Calculated properties

formula, symmetry, method, energy of formation [eV/atom]
KV(SO4)2, #148, r2SCAN+U, -1.98
EuNbO2N, #26, r²SCAN, -2.56